DFT results

crystal & symmetry & case & method & adsorption energy of F by a learned potential, on a structure that it relaxed and DFT didn't [eV] \\
\hline
Hf3Zr6N & Cmc21 & (100) surface, slab: large & learned potential, on a structure that it relaxed and DFT didn't & -2.396 \\